When the orthorhombic LaSO(110) surface (Cmce, orthorhombic) (5.4 Å slab) is calculated with revPBE (remark: doubtful: it includes the strain energy of another functional's geometry), the surface energy is 0.81 J/m².
When triclinic CuAl (P1̄, triclinic) is calculated with DFT (PBEsol), the lattice constant a is 4.060 Å, the lattice constant b is 6.313 Å and the lattice constant c is 6.323 Å.
When substitutional lead on the aluminum site in AlFe₂O₄ spinel (1 of 4 replaced) is calculated with DFT (PBEsol) (remark: doubtful), the substitution energy is 5.77 eV.
We ran HSE06@PBE on the wurtzite magnesia(101̄0) surface (P6₃mc, hexagonal) (5.7 Å slab) and found that its ionization energy is 6.92 eV. As measured, MgO (Fm-3m) has an ionisation energy of 6.7 eV (MIES).